First-principles data

At the r2SCAN+D3(BJ) level, InAsSb2Se2Te4 [Pm] shows an avg. NN distance at the As site (5 neighbors) of 2.809 angstrom.